Computed values

As-site-doped GaAs (F-43m) with 6.9×10²⁰ Bi atoms per cm³ (3.12% of that sublattice), periodic array of neutral dopants, at the undoped r2SCAN lattice, no spin-orbit coupling | TASK on r2SCAN geometries (remark: not checked against measurements) | number of free carriers per dopant in the host's bands 0.00
alpha-quartz SiO2 [P3221], interstitial F, charge -1, atom: Si with 4 O at 1.65 to 1.73 Å and 1 F at 1.72 Å, 1.7 Å from the defect | PBEsol ΔSCF on r2SCAN geometries (remark: such values missed their lab check; the frozen core may make Si's shifts 10 to 20% too large) | core-level Si 2p binding-energy shift (relative to the perfect crystal) -1.38 eV